Computed values

According to r²SCAN, the Auᵢ defect in 3C-SiC (F-43m) (remark: the guest may have taken a host atom's site) has a Bader charge on Au for defect charge state q = +2 of -0.06 e. According to r²SCAN, the Au_La defect in rhombohedral LaAlO₃ has a Bader charge on Au for defect charge state q = 0 of 1.12 e, a Bader charge on Au for defect charge state q = -2 of 0.52 e, a Bader charge on Au for defect charge state q = -3 of -0.04 e and a Bader charge on Au for defect charge state q = -4 of -0.58 e.